DFT results

At the r2SCAN+rVV10 level, Zr3HfSe2Te6 in P2/m (+2.4% isotropic strain within the (010) plane) shows a maximum distance from Te to its first-shell neighbors of 2.936 Å and a perpendicular strain ε⊥ along the (010) normal of -0.667 %.